Computed values

initially bare Mo(100), then modified (added S: 5.1 per nm²), recoil ejection of Mo from the surface, kick along the outward normal to the Mo atom, which has 9 Mo-Mo and 2 Mo-S bonds to the surface and lies 1.06 Å below the highest atom, 0.79 nm² cell at 0 K, one trajectory after a recoil of 7.681 eV by r2SCAN molecular dynamics -> force pulling the Mo back (at 14.66 fs) 3.42 eV/Å, force pulling the Mo back (at 27.67 fs) 2.71 eV/Å, force pulling the Mo back (at 45.41 fs) 2.03 eV/Å, force pulling the Mo back (at 65.81 fs) 1.92 eV/Å, force pulling the Mo back (at 85.69 fs) 1.68 eV/Å, force pulling the Mo back (at 115.42 fs) 1.32 eV/Å